Formula & Space group & Functional & Remark & Total magnetic moment per atom [μB per atom] \\
\hline
BaSrV$_4$N$_8$ & P$\bar{3}$1m & DFT (r2SCAN) & - & 0.00 \\
TiTlSbO$_6$ & P312, No. 149 & DFT (r2SCAN) & - & 0.00 \\
Sn2AsTe & P2/m & r2SCAN+rVV10 & - & 0.00 \\
ZnLiKGeAs$_4$ & I$\bar{4}$, No. 82 & r2SCAN+rVV10 & - & 0.00 \\
Ga$_5$Y$_4$Sr & Cmcm, No. 63 & r2SCAN+rVV10 & the magnetic order is undecided & 0.07 \\
ZnAu$_5$ & C2/m, No. 12 & DFT (r2SCAN) & - & 0.00 \\
ReCrO$_6$ & Fm$\bar{3}$m, No. 225 & DFT (r2SCAN) & - & 0.00 \\
TiTa2Au & P4/nmm & DFT (r2SCAN) & - & 0.00 \\
Y9Bi2RuSe6 & R-3 & r2SCAN+rVV10 & - & 0.00 \\
Sn$_2$Ni & Fm$\bar{3}$m, No. 225 & DFT (r2SCAN) & - & 0.00 \\
Nb$_4$Sc$_4$F$_{27}$ & P$\bar{1}$, No. 2 & DFT (r2SCAN) & the magnetic order is undecided & 0.03 \\
MgSb2Te4 & Fd-3m & r2SCAN+rVV10 & - & 0.00 \\
Hf5Ta3N12 & Pm & DFT (r2SCAN) & - & 0.00 \\
InNb$_2$C MAX phase & P6$_3$/mmc, No. 194 & r2SCAN+rVV10 & - & 0.00 \\
Cu$_4$Hf$_8$NaSi$_8$P$_4$Te$_2$Se$_2$Cl & I4/mmm, No. 139 & r2SCAN+rVV10 & - & 0.00 \\
In$_2$ScAg$_3$Te$_6$ & I$\bar{4}$2d, No. 122 & r2SCAN+rVV10 & - & 0.00 \\